DFT results

## bare (001) surface of monoclinic HfO2, C atom (bonded to 3 H and N; one of 2 alike) of intact adsorbed HNMe2, adsorbate coverage of 0.95 per nm²
r2SCAN+rVV10 results
remark: the surface is metastable, as it has a lower form
bond length C-H: 1.09 Å
bond length C-N: 1.47 Å
height above the adsorbate-free surface's top heavy atom: 2.2 Å